| Formula | Space group | Case | Functional | ⟨δ⟩ relative to NpAl2 [mm/s] |
|---|---|---|---|---|
| CeNp3O8 | Cmmm | 237Np Mössbauer spectrum | DFT (r2SCAN) | -5 |
| Np3Hg2KCl12 | C2/m, no. 12 | Np-237 Mossbauer data | DFT (r2SCAN) | 8 |
| CsNp2O7 | Pm | 237Np Mössbauer spectrum | DFT (r2SCAN) | -65 |